(112) slab of tetragonal WSi2 with one Cu atom substituted at the W site 5.1 Å below its Si-terminated surface | RPBE on rescaled rev-vdW-DF2 geometries (remark: the same calculation in rev-vdW-DF2 missed its lab check on pure metals) | substitution energy (Cu taken from solid Cu, W returned to solid W): 2.30 eV